DFT results

According to r2SCAN+rVV10, a LiGeTe2(01-12) slab (space group R-3m, No. 166) has a surface energy σ of 0.4 J/m^2. At the r2SCAN meta-GGA level, a SiI3(01-15) slab (space group R-3, No. 148) shows a surface energy σ of 0.0 J/m^2. At the r2SCAN meta-GGA level, the (221) surface of L12 MnPt3 (space group Pm-3m) shows a surface energy σ of 2.0 J/m^2. At the r2SCAN meta-GGA level, a HfScY2La3BaO12(-212) slab (space group P-1, No. 2) shows a surface energy σ of 1.2 J/m^2.